{"formula": "monoclinic ordered GeTe₀.₈Se₀.₂", "sg": "C2/m, monoclinic", "case": "conduction-band electrons", "xc": "HSE06 + spin-orbit coupling", "thermopower S with 1e+21 carriers/cm³ at 600 K [μV K⁻¹]": -126}
{"formula": "wadsleyite (Mg2SiO4)", "sg": "Imma", "case": "Si on Mg's site, site 8g at 0.25 0.63 0.25, in the growth that favours it most", "xc": "r2SCAN with HSE06 band edges", "remark": "further charges may be stable", "formation energy E_f of the defect with charge +2 for a Fermi level at the top of the valence band [eV]": -5.50, "formation energy E_f of the defect with charge +1 for a Fermi level at the top of the valence band [eV]": -0.63, "formation energy E_f of the defect with charge 0 for a Fermi level at the top of the valence band [eV]": 4.04}
{"formula": "Sr₂TiO₄(001) covered by Bi(0001)", "xc": "r2SCAN+rVV10 with HSE06 band edges", "Schottky barrier Φn [eV]": 1.26}
{"formula": "Zr3Au2Zn9", "sg": "Immm", "case": "197Au Mössbauer spectrum", "xc": "r²SCAN", "ΔEQ(Au) [mm/s]": -1.52, "Vzz(Au) [×10²¹ V/m²]": -14.3, "Au quadrupolar asymmetry parameter ηQ": 0.16}
{"formula": "monoclinic MnSiB", "sg": "P2₁/m, monoclinic", "xc": "r2SCAN + spin-orbit coupling", "orbital contribution to the Mn magnetic moment with spins oriented along [0.49 0 1] [μB]": 0.003}
{"formula": "CuAu-ordered CuInS2", "sg": "P-4m2", "case": "In on S's site", "xc": "HSE", "(+/0) CTL above the VBM [eV]": 0.83, "(+/0) CTL below the CBM [eV]": 0.41, "(0/−) CTL above the VBM [eV]": 1.23, "(0/−) CTL below the CBM [eV]": 0.01}
{"formula": "Ca6ON2F3", "sg": "C2/m", "xc": "HSE", "calculated bandgap energy [eV]": 1.28}
{"formula": "Ca4Nb2O9", "sg": "P21/c", "case": "Cl on O's site, site 4e at 0.17 0.17 0.55, in the growth that favours it most", "xc": "r2SCAN with HSE06 band edges", "remark": "further charges may be stable", "formation energy E_f of the defect with charge +1 for a Fermi level at the top of the valence band [eV]": -2.34, "formation energy E_f of the defect with charge 0 for a Fermi level at the top of the valence band [eV]": 2.05}
{"formula": "orthorhombic RbCe₂S₆ (rubidium cerium sulfide)", "sg": "Immm, orthorhombic", "xc": "HSE", "maximum absolute site-projected moment within Ce spheres [μB]": 0.98}
{"formula": "LaCuAu2", "sg": "C2/c", "case": "197Au Mössbauer spectrum", "xc": "r²SCAN", "ΔEQ(Au) [mm/s]": -2.13, "Vzz(Au) [×10²¹ V/m²]": -19.8, "Au quadrupolar asymmetry parameter ηQ": 0.31}
{"formula": "hexagonal intermetallic Sc₃Ir₂In₃", "sg": "P6̄2m, hexagonal", "xc": "r²SCAN", "Vzz(Ir) [×10²¹ V/m²]": 17.1, "Ir quadrupolar asymmetry parameter ηQ": 0.00}
{"formula": "C16H15", "sg": "P-1", "xc": "r2SCAN+rVV10 shifted to the HSE06 gap", "optical constant n at 589 nm": 1.60}